| crystal | case | theory | remark | coating-induced work function change [eV] |
|---|---|---|---|---|
| clean Cu(111) | ordered monolayer of the thiol C6H5F9S (R-SH → RS* + ½ H2, R = 1H,1H,2H,2H-perfluorohexyl), coverage 3.04 molecules nm⁻², 1 per surface cell | BEEF-vdW on rev-vdW-DF2 geometries | this kind of calculation missed its lab check; without the metal adatoms that real thiolates bind; such changes were mostly too negative | 0.14 |